oxygen interstitial close to the amorphous SiO<sub>2</sub>/amorphous InGaZnO<sub>4</sub> interface, in the amorphous InGaZnO<sub>4</sub> layer, 4.7 Å away from interface 1, +2 state bound to 1 In + 1 O + 1 Zn, -2 state to 1 Ga + 1 In + 1 Zn
functional: r2SCAN meta-GGA
remark: one site in one model; a metastable level in HSE06; the glass itself may hold the carrier; not converged with the cell's size; the same calculation in HSE06 missed its lab check
trap energy E<sub>T</sub> − E<sub>V</sub> for the 0/-1 transition, with respect to the a-InGaZnO<sub>4</sub> valence band: 1.28 eV
trap energy E<sub>T</sub> − E<sub>V</sub> for the -1/-2 transition, with respect to the a-InGaZnO<sub>4</sub> valence band: 0.55 eV

N_O point defect close to the interface of amorphous Al<sub>2</sub>O<sub>3</sub> on amorphous InGaZnO<sub>4</sub>, interface 2, depth 1.8 Å into a-InGaZnO<sub>4</sub>, CN(In) = 2, CN(Zn) = 2
functional: r2SCAN meta-GGA
remark: one site in one model; a metastable level in HSE06; the glass itself may hold the carrier; includes a wider rearrangement of the stack; not converged with the cell's size; the same calculation in HSE06 missed its lab check
trap energy E<sub>T</sub> − E<sub>V</sub> for the +2/+1 transition, with respect to the a-InGaZnO<sub>4</sub> valence band: 0.66 eV

oxygen interstitial close to the amorphous HfO<sub>2</sub>/amorphous InGaZnO<sub>4</sub> interface, in amorphous HfO<sub>2</sub>, 5.5 Å away from interface 2, relaxed coordination 2 × Hf + 1 × O in charge state +2 and 3 × Hf in charge state -2
functional: r2SCAN meta-GGA
remark: one site in one model; the glass itself may hold the carrier; the defect moves or rebonds away from this site; not converged with the cell's size; the same calculation in HSE06 missed its lab check
trap energy E<sub>T</sub> − E<sub>V</sub> for the 0/-2 transition, with respect to the a-InGaZnO<sub>4</sub> valence band: 1.19 eV